Computed values

rhombohedral CrCl3 (R-3), -2.25% uniaxial strain along [11-20], other dimensions held by r2SCAN+rVV10 → mean nearest-neighbour distance 2.334 Å, smallest first-neighbour distance of chlorine 2.332 Å, maximum distance from Cl to its first-shell neighbors 2.343 Å
YTaO₄ (I4₁md), on the lattice of ScTaO4 by DFT (PBE) → mean nearest-neighbour distance 1.970 Å, average distance from the Y site to its 6 nearest neighbors 2.162 Å
CdMnCl4, sheet, +2% uniaxial strain in its plane, at right angles to a shortest lattice vector by HSE06 hybrid DFT → largest local magnetic moment (spin contribution) 4.572 μB
ordered MoSe₀.₅Te₁.₅ (P3m1), +0.8% uniaxial strain along [0001] by rev-vdW-DF2 → mean atomic volume 24.2 Å³ per atom
RhCoAl₂ (P4/mmm) by SCAN (remark: doubtful: it includes the strain energy of another functional's geometry) → heat of formation -0.97 eV per atom
ordered In₀.₇₅Ga₀.₂₅Te (I422), +1.5% biaxial strain in the (110) plane by r2SCAN meta-GGA → energy relative to the unstrained structure 2.343 meV/atom, mean in-plane stress (negative in compression) 0.794 GPa
AgBiCrMoO₈ (I4̄), -3% biaxial strain in the (110) plane, other dimensions held by DFT (PBE) → mean nearest-neighbour distance 1.835 Å, smallest first-neighbour distance of silver 2.424 Å, maximum distance from Ag to its first-shell neighbors 2.548 Å
BiO₂ (P4₂/mnm), at 8 GPa by r2SCAN meta-GGA → volumetric change -5.097 %